Calculated properties

| formula | space group | system | functional | remark | result | expt. |
|---|---|---|---|---|---|---|
| double perovskite Ba2ZnWO6 | - | on the r2SCAN+D4 structure | r²SCAN | of the electrons alone, at long wavelengths | refractive index 2.14; n_max − n_min 0.000 | - |
| rutile NiF2 | - | - | r2SCAN-L | - | length of lattice vector a 4.666 angstrom; c 3.089 angstrom | a = 4.651, c = 3.084 Å (tetragonal) |
| defect chalcopyrite ZnGa2Se4 | - | on the r2SCAN structure | HISS | - | calculated band-gap energy 2.92 eV | band gap = 2.2 eV (defect chalcopyrite, 298 K, approximate) |
| CaZnOS | P6_3mc | - | vdW-DF-cx | - | volume 17.1 A^3/atom | - |